Simulation summary

At the PBE level, HfV2O6 [C222] shows a mean atomic volume of 20.7 Å³ per atom. At the SevenNet-l3i5 (machine-learned potential) level, TaNbC [P3m1] (biaxial ε_∥ = +3%, (112̄0) plane) shows a mean atomic volume of 14.7 Å³ per atom. According to SevenNet-0 (machine-learned potential), Mo₃Sn [P6₃/mmc] has a mean atomic volume of 17.2 Å³ per atom. According to rigid-ion Morse (force field), ordered Mg₀.₂Zn₀.₈O [R3m] (biaxial ε_∥ = -2.25%, (0001) plane) has a mean atomic volume of 11.4 Å³ per atom.